Q: What does r2SCAN+rVV10 give for a shorted capacitor of tetragonal (P4mm) KNbO3 (001) between VO2-ended SrVO3(001) electrodes (17 cation planes thick, ending in KO, cubic perovskite SrVO3 strained to fit the film, abrupt single-domain model, planes counted from the interface that the polarization points away from) (remark: not checked against measurements)?
A: The average atoms-in-molecules (AIM) charge per cation in cation layer 13 is 0.83 e, the average atoms-in-molecules (AIM) charge per cation in cation layer 14 is 2.85 e, the average atoms-in-molecules (AIM) charge per cation in cation layer 15 is 0.83 e, the average atoms-in-molecules (AIM) charge per cation in cation layer 16 is 2.83 e and the average atoms-in-molecules (AIM) charge per cation in cation layer 17 is 0.83 e.

Q: What does RPBE//rev-vdW-DF2 give for surface decomposition of SiCl3N(CH3)2* to SiCl2N(CH3)2* + Cl* on the Si termination of CoSi2(111) (remark: the reactant is unbound in this method, so this means little)?
A: The activation energy (Ea) relative to the adsorbed reactant state is 1.32 eV.

Q: What does r2SCAN+rVV10 give for hexafluorobutadiene adsorbed on amorphous SiO2 with 4.1 OH per nm² (molecularly adsorbed at 0.69 per nm²) (remark: one small patch, and a learned potential made the glass; the surface is metastable, as it has a lower form)?
A: The shortest O-H···F hydrogen bond length, from surface H to acceptor F is 1.93 Å and the maximum change in C–F bond length upon adsorption is 0.021 Å.

Q: What does HSE06 on r2SCAN geometries give for the metal atom (of those within 4 Å) whose 1s level changes most at an O vacancy (charge +2) in low-density amorphous InGaZnO4 (5.53 g/cm³) (remark: such values missed their lab check; a learned potential made the glass; some sites include a lasting rearrangement of the glass)?
A: The magnitude of the ⁶⁷Zn quadrupole coupling constant C_Q, averaged over 8 sites where the metal is Zn is 44.5 MHz, the minimum magnitude of the ⁶⁷Zn quadrupolar coupling constant C_Q over 8 sites where that atom is Zn is 24.7 MHz, the maximum magnitude of the ⁶⁷Zn quadrupolar coupling constant C_Q over 8 sites where that atom is Zn is 54.6 MHz, the 1σ width of the distribution of zinc-67 quadrupolar coupling (C_Q) magnitudes over 8 Zn sites is 10.6 MHz, the mean absolute ⁷¹Ga quadrupolar coupling constant C_Q over 10 sites where that atom is Ga is 35.0 MHz and the lower end of the range of unsigned ⁷¹Ga quadrupole couplings C_Q at 10 such gallium sites is 10.1 MHz.

Task: estimate the B2GP-PLYP-D3(BJ)//ωB97X-D3(BJ) result for gaseous HfFCl (name: chlorofluorohafnium).
Answer: electronic energy difference (triplet minus singlet) 0.47 eV

Task: estimate the DD-r2SCAN result for Be on Si's site in diamond cubic Si (Fd-3m) (in its lowest form at each charge) (remark: the spin is unsure).
Answer: relaxation volume in charge state 0 -5.8 Å³, slope of the defect formation energy versus biaxial strain in the (001) plane (tensile positive) for charge state 0 45 meV/%, strain sensitivity of the defect formation energy under [110] uniaxial tensile stress, signed minimum over orientations (q = 0) -6 meV/% and strain sensitivity of the defect formation energy under [110] uniaxial tensile stress, signed maximum over orientations (q = 0) 48 meV/%

Q: What does HSE06 (partly with r2SCAN force constants) + T-matrix and Boltzmann transport give for a substitutional H impurity at the P site in cubic AlP (1E20 defects/cm3 of charge +2, H relaxes away from the ideal site, phonon scattering by carriers not included) (remark: the same calculation in r2SCAN missed its lab check on dopants that give free carriers)?
A: The lattice thermal conductivity at 300 K with defect scattering from the mass difference only is 81.0 W/mK.

Q: What does PBEsol + Boltzmann transport with electron-phonon scattering give for β-LiAl (Fd-3m) (remark: the same calculation in r2SCAN missed its lab check)?
A: The ρph(295 K) is 33.8 μΩ cm and the electron mean free path λ at 295 K, from the ρλ product and the phonon-limited resistivity is 9.08 nm.

Q: What does r2SCAN+rVV10 give for Rh adatom on a free-standing 1T-HfS2 monolayer with a nearest-neighbour S divacancy across the layer, one vacancy in the top and one in the bottom face (remark: not checked against measurements; leaving the opening costs more)?
A: The cross-layer diffusion barrier starting at the landing site is 1.79 eV.

Q: What does ωB97M-V with measured sublimation enthalpies give for conversion of one Mo(PF3)6(g) with 6 (CH3)2NNH2(g) to Mo(s), releasing 12 HCN(g), 6 PH3(g) and 18 HF(g) (remark: this method missed its lab check)?
A: The enthalpy of reaction at 298 K is 24.50 eV.

Q: What does LDA on r2SCAN+rVV10 geometries give for the 6-cation-layer unsupported (101) slab of polar Pmn2_1 HfO2 (3.4 × 5.1 × 3.8 Å cell setting, extra F⁻ on the positive side and F in place of O on the negative side, 1 each per 26 Å² cell) (remark: not checked against measurements; includes the effect of the field from its faces' net charge; it may have no barrier to the lower form; rough, as the bare film leaves this phase; only metastable)?
A: The energy change relative to the clean slab per surface charge pair added, with HF uptake and H2O release (negative if favourable) is -0.943 eV.

Q: What does optB88-vdW//rev-vdW-DF2 give for N2(ads) on nitrogen-terminated ε-TaN(10-11) (remark: the same calculation in rev-vdW-DF2 missed its lab check on binding energies)?
A: The Gibbs adsorption energy within the harmonic approximation at 200 °C and 10 Pa is -0.57 eV, the Gibbs adsorption energy within the harmonic approximation at 300 °C and 10 Pa is -0.32 eV and the Gibbs adsorption energy within the harmonic approximation at 400 °C and 10 Pa is -0.07 eV.

Q: What does r2SCAN+rVV10//rev-vdW-DF2 give for *NHN → *N2 + *H on the N/Ti-terminated TiN(100) facet (remark: not checked against measurements)?
A: The reaction energy for separately adsorbed reactants and products is -0.47 eV.

Task: estimate the DFT-HSE06 result for a substitutional Re impurity at the La site in hexagonal La2O3.
Answer: 0–0 transition energy for electron capture starting from charge state +3 2.76 eV, structural relaxation energy after a defect of charge +3 captures an electron 1.39 eV, avg. phonon energy (e⁻ capture at q = +3) 76 meV, lower limit of the Huang-Rhys parameter for electron capture at q = +3 18.5, classical electron capture barrier ΔEb (initial charge +3) 0.33 eV and PL band maximum ħω_max for radiative capture of a CBM electron in charge state +3 1.36 eV

Task: estimate the optB88-vdW//r2SCAN+rVV10 result for the reaction [C6H17N2Si]* + HfCl4 → Cl* + [C6H17N2Si]HfCl3* at a full inhibitor layer of bis(dimethylamino)dimethylsilane (bound by SiMe2(NMe2)2 → SiC6H17N2* + ½ H2; 1.9 per nm²) on bare Ru(0001) (1.57 nm² cell) (remark: not checked against measurements).
Answer: adsorbed-product state energy with respect to the isolated reactants -0.75 eV

Q: What does DFT-r2SCAN give for a N interstitial in bixbyite In2O3 (Ia-3, cubic) (charge +1, C1 symmetry, local vibrational mode: the only one, mainly a stretch of O-N) (remark: its lab check passed, but had no case like this)?
A: The harmonic wavenumber ν̃ is 1458 1/cm, the ν̃_harm (¹⁴N → ¹⁵N at the defect's N) is 1432 1/cm and the ω_harm (¹⁶O→¹⁸O, one O at 1.25 Å from defect N) is 1420 1/cm.

Q: What does ωB97M-V//ωB97X-D3(BJ) give for the vapor-phase conversion of Co(CH2CHCH2)(CO)3 and SiH2Cl2 into CoH(CO)3 and SiHCl2CH2CHCH2 by exchange of ligands (remark: not checked against measurements; part of the path wasn't followed, so the barrier may be higher)?
A: The singlet TS enthalpy relative to isolated reactants (T = 298 K) is 95.8 kJ mol⁻¹.

Task: estimate the DFT (LDA) result for Mg-substituted wurtzite BeO (50% cation-site substitution) (cell and ions relaxed to zero stress, single Be24Mg24O48 SQS cell) (remark: not checked against measurements).
Answer: piezoelectric coupling coefficient kt^2 24.6 %

Q: What does ωB97M-V//ωB97X-D3(BJ) give for the gas-phase dissociation SiHBrI → SiHBr + I (remark: not checked against measurements)?
A: The BDE at 0 K is 1.71 eV.

Task: estimate the LAK on r2SCAN geometries result for an O atom (bonded to 3 In and 1 Ga at 2.10 to 2.27 Å) in amorphous mixed oxide of indium, gallium and zinc in the atomic proportions 3:1:1 (melt-quench model no. 1, without defects) (remark: such values missed their lab check; a learned potential made the glass).
Answer: C_Q(¹⁷O) -0.99 MHz

Task: estimate the r2SCAN on r2SCAN+rVV10 geometries result for a surface Si atom (bonded to 4 Ni and Si, and to O of the adsorbate; level with the adsorbate-free surface's top heavy atom) beside intact adsorbed H2O on clean (010) face of orthorhombic NiSi (Pnma, shortest axis b) (coverage = 0.89/nm2) (remark: the thin slab distorts; the surface is metastable, as it has a lower form).
Answer: atoms-in-molecules (AIM) charge on Si in the ground state 0.71 e and Q_Bader of Si (final state, incl. core-hole charge) -0.01 e

Task: estimate the r2SCAN+rVV10 result for a surface Ni atom (bonded to 6 Al and 4 Ni, and to Mo of the adsorbate; 0.3 Å below the adsorbate-free surface's top heavy atom) beside intact adsorbed MoCl5 on clean NiAl(110) slab (coverage = 1.08/nm2) (remark: may be in another magnetic state).
Answer: shortest Ni-Al bond distance 2.35 Å, longest Ni–Al bond 2.50 Å, min. Ni-Ni bond distance 2.72 Å, max. Ni-Ni bond distance 2.93 Å and d(Ni–Mo_ads) 2.61 Å

Task: estimate the scalar-relativistic r2SCAN result for an isolated neutral Al–Se atom pair (lowest electronic state found, relative to the separated-atom limit) (remark: not checked against measurements; the basis may hold a barely bound electron too tightly).
Answer: interatomic potential at 0.6 Å 520.3 eV

Q: What does HSE06-D3//r2SCAN+rVV10 give for NbCl5 on clean anatase TiO2(101) (coverage 0.86 per nm², reacted: split into NbCl4 (on O and Ti) and Cl (on Ti), 1 Nb-Cl bond opened) (remark: not checked against measurements; other products may be lower)?
A: The E_ads for reactive adsorption from the gas phase (negative if exothermic) is -2.81 eV.